Simulation summary

At the r2SCAN+rVV10 level, the etch step (*O)3Si(OH) + HF(g) + HF(g) → (*O)2SiF(OH) + *OH + HF(g) (HF breaking the Si-O back bond, with a second HF as the proton's relay) on α-cristobalite SiO2(101) with 4.9 single silanols per nm² (1.63 nm² cell) shows a Bader charge of the reacting Si atom at the transition state of 3.35 e and a Bader charge of the reacting O atom at the transition state of -1.57 e.